Simulation summary

HSE06 gives Sn on Si's site next to Zn on Si's site in diamond cubic Si (space group Fd-3m) (charge -1, spin 1/2, about C3v symmetry, nucleus: Si with 1 Zn at 2.33 Å and 3 Si at 2.33 to 2.35 Å, 3.83 Å from the atom with the most spin, mean of 3 alike) (remark: the isotropic part lacks core polarization) a smallest-magnitude principal value of the ²⁹Si hyperfine tensor of -4.52 MHz, a median-magnitude eigenvalue of A(²⁹Si) of -4.93 MHz and a ²⁹Si HF tensor principal value Aii (largest in magnitude) of -14.7 MHz.